Calculated properties

As measured, unstrained InSb (cubic -43m, F-43m) has a density of 5770 kg/m³. Within GGA-PBE, InSb (Pmmn, orthorhombic) ((100) biaxial strain, ε = -0.5%) is found to have a unit-cell parameter a of 4.349 Å, a length of lattice vector b of 6.011 Å, a lattice parameter c of 4.407 Å, a D_calc of 6.820 g/cm3, a mean nearest-neighbour distance of 3.048 Å and a shortest Sb–X distance (X in the first shell) of 3.048 Å.
When GeV3 (Pm-3n) is measured, a = 4.769 Å (beta-W type (A15), X-ray diffraction). Within DFT-LDA, A15 GeV3 is found to have a unit-cell parameter a of 4.665 Å, a D_calc of 7.375 g/cm3, a mean nearest-neighbour distance of 2.401 Å, a shortest Ge–X distance (X in the first shell) of 2.608 Å and a d_max from Ge to its first coordination shell of 2.608 Å.